First-principles data

rVV10 predicts that ordered GaSbSe1.5Te1.5 (P2/m) has a density of electronic states g(E) within roughly 0.2 eV on either side of the Fermi level of 0.438 states/eV per atom.

MS-B86bl predicts that FeIr2Co (Pmmn) has a density of electronic states g(E) within roughly 0.2 eV on either side of the Fermi level of 0.944 states/eV per atom, a spin polarization ratio near the Fermi energy of 42.20 % and a maximum site-projected spin moment of 2.389 μB.

PBEsol predicts that ordered Pd2In0.5Ga2.5 (Cm) has a density of electronic states g(E) within roughly 0.2 eV on either side of the Fermi level of 0.289 states/eV per atom.

HSE06 gives VPd3 (P63/mmc) a density of electronic states g(E) within roughly 0.2 eV on either side of the Fermi level of 0.500 states/eV per atom, a spin polarization ratio near the Fermi energy of 50.61 % and a maximum site-projected spin moment of 2.009 μB.

LDA predicts that Ag2Sn (Cmcm) (in the Ag2Al lattice) has a density of electronic states g(E) within roughly 0.2 eV on either side of the Fermi level of 0.209 states/eV per atom.

WC gives Mn2CoMg (F-43m) (remark: doubtful) a density of electronic states g(E) within roughly 0.2 eV on either side of the Fermi level of 1.047 states/eV per atom, an average Fermi velocity of 1.483 10⁵ m/s, a spin polarization ratio near the Fermi energy of 87.42 % and a maximum site-projected spin moment of 2.692 μB.

PBEsol gives V4Mn5 (I4/mmm) a density of electronic states g(E) within roughly 0.2 eV on either side of the Fermi level of 0.968 states/eV per atom.

vdW-DF2 predicts that SnV2S5Te (P3m1) has a density of electronic states g(E) within roughly 0.2 eV on either side of the Fermi level of 0.329 states/eV per atom, a spin polarization ratio near the Fermi energy of 19.42 % and a maximum site-projected spin moment of 1.186 μB.

PBEsol predicts that La3Ni2N3P2 (I4/mmm) has a density of electronic states g(E) within roughly 0.2 eV on either side of the Fermi level of 0.310 states/eV per atom, a Hill shear modulus of 84.11 GPa, an E_Hill of 214.1 GPa, a C11 of 246.9 GPa, a C12 of 100.8 GPa and a C13 of 97.79 GPa.

LDA predicts that Hf2VS6 (R-3) (at 3 GPa) (remark: doubtful) has a density of electronic states g(E) within roughly 0.2 eV on either side of the Fermi level of 0.501 states/eV per atom.

r2SCAN gives Ta5VPd2 (P-4m2) a density of electronic states g(E) within roughly 0.2 eV on either side of the Fermi level of 0.835 states/eV per atom, a spin polarization ratio near the Fermi energy of 29.56 % and a maximum site-projected spin moment of 1.239 μB.

r2SCAN predicts that rock-salt HgSe (Fm-3m) (started as rocksalt) has a density of electronic states g(E) within roughly 0.2 eV on either side of the Fermi level of 0.506 states/eV per atom and an average Fermi velocity of 6.010 10⁵ m/s.

PBEsol gives Ti2MoCu6 (P6/mmm) (at p = 4.5 GPa) a density of electronic states g(E) within roughly 0.2 eV on either side of the Fermi level of 0.376 states/eV per atom.

PBEsol+SOC gives FeIr2Zn (P4/mmm) (remark: not the ground state) a density of electronic states g(E) within roughly 0.2 eV on either side of the Fermi level of 0.879 states/eV per atom, a maximum site-projected spin moment of 1.597 μB and a magnitude of the largest atomic orbital magnetic moment of 0.051 μB.

SG4 predicts that HfZr2S2Te4 (Cm) ((001) in-plane biaxial strain of -1.2%) has a density of electronic states g(E) within roughly 0.2 eV on either side of the Fermi level of 0.254 states/eV per atom.

r²SCAN+SOC predicts that C15 ScIr2 has a density of electronic states g(E) within roughly 0.2 eV on either side of the Fermi level of 0.693 states/eV per atom.

PBEsol gives Ti3Nb3Ge4 (Amm2) ((001) in-plane biaxial strain of -2%) a density of electronic states g(E) within roughly 0.2 eV on either side of the Fermi level of 0.394 states/eV per atom, a strain-induced change in total energy of 13.12 meV/atom and a mean in-plane normal stress in the tension-positive convention of -6.645 GPa.

optB88-vdW predicts that Hf2RePt (P4/mmm) has a density of electronic states g(E) within roughly 0.2 eV on either side of the Fermi level of 0.510 states/eV per atom, an average Fermi velocity of 4.861 10⁵ m/s, a VRH Poisson's ratio of 0.326, a longitudinal wave velocity of the polycrystalline aggregate of 4.183 km s⁻¹, a polycrystalline shear wave velocity of 2.126 km s⁻¹ and a Debye characteristic temperature from elastic data of 271.1 K.

r2SCAN gives PtPdSi2 (P21/m) a density of electronic states g(E) within roughly 0.2 eV on either side of the Fermi level of 0.229 states/eV per atom.

HISS gives AlRhCu2Ni2 (Imm2) (remark: doubtful: the average over energy may be far from the value at the Fermi level itself, and can even change the other way) a density of electronic states g(E) within roughly 0.2 eV on either side of the Fermi level of 0.417 states/eV per atom.

AM05 predicts that Pt2Si3 (P63/mmc) (+1% [11-20] uniaxial strain) has a density of electronic states g(E) within roughly 0.2 eV on either side of the Fermi level of 0.293 states/eV per atom.

PBEsol gives NiRh7Pd2 (C2) a density of electronic states g(E) within roughly 0.2 eV on either side of the Fermi level of 1.591 states/eV per atom, a spin polarization ratio near the Fermi energy of -1.19 % and a maximum site-projected spin moment of 0.233 μB.

MVS predicts that Pd3SnSSe4 (P3m1) has a density of electronic states g(E) within roughly 0.2 eV on either side of the Fermi level of 0.406 states/eV per atom.

r2SCAN predicts that ZrAl3-type Pd3In (I4/mmm) (+1% biaxial strain in the (001) plane, other dimensions held) (remark: doubtful: the average over energy may be far from the value at the Fermi level itself, and can even change the other way) has a density of electronic states g(E) within roughly 0.2 eV on either side of the Fermi level of 0.345 states/eV per atom.